DFT results

Calculations on Pt15CuZn4 (P4/mmm, no. 123) with r²SCAN yield an unscreened Drude plasma energy of 5.70 eV, a lowest unscreened intraband plasma energy over electric-field directions of 5.56 eV, a plasmonic quality factor −ε_1/ε_2 at 633 nm of 0.52, a solar absorptivity of the opaque material of 29 %, a visible light transmission (VLT) through a 10 nm film of 19 % and a width of the hyperbolic frequency range of 0.00 eV. Calculations on Ni2Ir2Cu (P-1) with r²SCAN yield a D(E_F) with spin-orbit interaction of 0.98 per eV per atom and a cohesion energy calculated with SO coupling of 5.13 eV/atom.